[PBE0-D3(BJ)] gas-phase reaction Se(iPr)2 → Se(iPr) + iPr: length of the Se-C bond to the dissociating ligand before dissociation = 1.965 Å, sum of Wiberg-Mayer bond orders to the leaving ligand = 0.96, relaxed bond stiffness (inverse compliance) of the bond being cleaved = 232 N/m, sum of Bader atomic charges over the leaving ligand in the reactant = -0.05 e, electronic dissociation energy to unrelaxed fragments = 298 kJ/mol
[PBE0-D3(BJ)] gas-phase reaction SeMe(nPr) → SeMe + nPr: length of the Se-C bond to the dissociating ligand before dissociation = 1.953 Å, sum of Wiberg-Mayer bond orders to the leaving ligand = 0.99, relaxed bond stiffness (inverse compliance) of the bond being cleaved = 246 N/m, sum of Bader atomic charges over the leaving ligand in the reactant = -0.06 e, electronic dissociation energy to unrelaxed fragments = 309 kJ/mol
[PBE0-D3(BJ)] gas-phase reaction SeMePh → SeMe + Ph: length of the Se-C bond to the dissociating ligand before dissociation = 1.901 Å, sum of Wiberg-Mayer bond orders to the leaving ligand = 1.04, relaxed bond stiffness (inverse compliance) of the bond being cleaved = 292 N/m, sum of Bader atomic charges over the leaving ligand in the reactant = -0.19 e, electronic dissociation energy to unrelaxed fragments = 338 kJ/mol